Simulation summary

[r2SCAN] hexagonal vanadium(II) sulfide (P-6m2): optical absorption per unit volume of a small spherical particle in water between 400 and 700 nm = 12 μm²/μm³, optical absorption per unit volume of a small spherical particle in water between 700 and 1350 nm = 5.5 μm²/μm³
[r2SCAN] epsilon-FeSi-type nickel monosilicide: optical absorption per unit volume of a small spherical particle in water between 400 and 700 nm = 17 μm²/μm³, optical absorption per unit volume of a small spherical particle in water between 700 and 1350 nm = 3.8 μm²/μm³
[r²SCAN+rVV10] rhombohedral Y8Si3Te4Se (R-3m): optical absorption per unit volume of a small spherical particle in water between 400 and 700 nm = 15 μm²/μm³, optical absorption per unit volume of a small spherical particle in water between 700 and 1350 nm = 5.9 μm²/μm³
[r2SCAN] orthorhombic Al2NiY2 (Immm): optical absorption per unit volume of a small spherical particle in water between 400 and 700 nm = 19 μm²/μm³, optical absorption per unit volume of a small spherical particle in water between 700 and 1350 nm = 6.5 μm²/μm³
[r2SCAN] tetragonal In3AuK (I4mm): optical absorption per unit volume of a small spherical particle in water between 400 and 700 nm = 20 μm²/μm³, optical absorption per unit volume of a small spherical particle in water between 700 and 1350 nm = 4.9 μm²/μm³
[r2SCAN] Th3Co3Sb4 (I-43d): optical absorption per unit volume of a small spherical particle in water between 400 and 700 nm = 9.2 μm²/μm³, optical absorption per unit volume of a small spherical particle in water between 700 and 1350 nm = 3.4 μm²/μm³
[r²SCAN+rVV10] Ca5Ag2Bi5 (C2/m): optical absorption per unit volume of a small spherical particle in water between 400 and 700 nm = 13 μm²/μm³, optical absorption per unit volume of a small spherical particle in water between 700 and 1350 nm = 3.7 μm²/μm³
[r²SCAN+rVV10] rock salt tin antimonide (Fm-3m): optical absorption per unit volume of a small spherical particle in water between 400 and 700 nm = 5.5 μm²/μm³, optical absorption per unit volume of a small spherical particle in water between 700 and 1350 nm = 1.7 μm²/μm³
[r2SCAN] tetragonal AuMgCa (P4/nmm): optical absorption per unit volume of a small spherical particle in water between 400 and 700 nm = 30 μm²/μm³, optical absorption per unit volume of a small spherical particle in water between 700 and 1350 nm = 5.2 μm²/μm³
[r2SCAN] orthorhombic In4Sr2Ba (Immm): optical absorption per unit volume of a small spherical particle in water between 400 and 700 nm = 26 μm²/μm³, optical absorption per unit volume of a small spherical particle in water between 700 and 1350 nm = 6.6 μm²/μm³
[r2SCAN] tetragonal Zn3PdZr12 (P4/mmm): optical absorption per unit volume of a small spherical particle in water between 400 and 700 nm = 17 μm²/μm³, optical absorption per unit volume of a small spherical particle in water between 700 and 1350 nm = 3.7 μm²/μm³
[r2SCAN] cubic Mg4ScSr (F-43m): optical absorption per unit volume of a small spherical particle in water between 400 and 700 nm = 18 μm²/μm³, optical absorption per unit volume of a small spherical particle in water between 700 and 1350 nm = 7.6 μm²/μm³
[r2SCAN] tetragonal Rh2SmB2C (I4/mmm): optical absorption per unit volume of a small spherical particle in water between 400 and 700 nm = 15 μm²/μm³, optical absorption per unit volume of a small spherical particle in water between 700 and 1350 nm = 6.8 μm²/μm³
[r²SCAN+rVV10] Cs2Cu2AuBr6 (C2/m): optical absorption per unit volume of a small spherical particle in water between 400 and 700 nm = 8.4 μm²/μm³, optical absorption per unit volume of a small spherical particle in water between 700 and 1350 nm = 7.3 μm²/μm³
[r2SCAN] orthorhombic Ni3CoFe2 (Cmmm): optical absorption per unit volume of a small spherical particle in water between 400 and 700 nm = 12 μm²/μm³, optical absorption per unit volume of a small spherical particle in water between 700 and 1350 nm = 5.0 μm²/μm³
[r2SCAN] MgAg9Zn2 (P4/mmm): optical absorption per unit volume of a small spherical particle in water between 400 and 700 nm = 33 μm²/μm³, optical absorption per unit volume of a small spherical particle in water between 700 and 1350 nm = 0.62 μm²/μm³
[r2SCAN] CaPdAuGa2 (I-4m2): optical absorption per unit volume of a small spherical particle in water between 400 and 700 nm = 36 μm²/μm³, optical absorption per unit volume of a small spherical particle in water between 700 and 1350 nm = 3.5 μm²/μm³
[r2SCAN] rhombohedral InAg4Sc2 (R-3m): optical absorption per unit volume of a small spherical particle in water between 400 and 700 nm = 20 μm²/μm³, optical absorption per unit volume of a small spherical particle in water between 700 and 1350 nm = 8.1 μm²/μm³
[r2SCAN] tetragonal IrCa2C (P4/mmm): optical absorption per unit volume of a small spherical particle in water between 400 and 700 nm = 22 μm²/μm³, optical absorption per unit volume of a small spherical particle in water between 700 and 1350 nm = 11 μm²/μm³
[r²SCAN+rVV10] BaIrAs (P213): optical absorption per unit volume of a small spherical particle in water between 400 and 700 nm = 15 μm²/μm³, optical absorption per unit volume of a small spherical particle in water between 700 and 1350 nm = 6.6 μm²/μm³
[r2SCAN] orthorhombic Ga4Ag5Mg2 (Immm): optical absorption per unit volume of a small spherical particle in water between 400 and 700 nm = 13 μm²/μm³, optical absorption per unit volume of a small spherical particle in water between 700 and 1350 nm = 3.5 μm²/μm³
[r2SCAN] orthorhombic Rh3Fe5 (Cmmm): optical absorption per unit volume of a small spherical particle in water between 400 and 700 nm = 11 μm²/μm³, optical absorption per unit volume of a small spherical particle in water between 700 and 1350 nm = 4.9 μm²/μm³
[r2SCAN] monoclinic Mo5W5V2 (C2/m): optical absorption per unit volume of a small spherical particle in water between 400 and 700 nm = 10 μm²/μm³, optical absorption per unit volume of a small spherical particle in water between 700 and 1350 nm = 4.1 μm²/μm³
[r2SCAN] orthorhombic NiSr2As3 (Fmmm): optical absorption per unit volume of a small spherical particle in water between 400 and 700 nm = 17 μm²/μm³, optical absorption per unit volume of a small spherical particle in water between 700 and 1350 nm = 5.9 μm²/μm³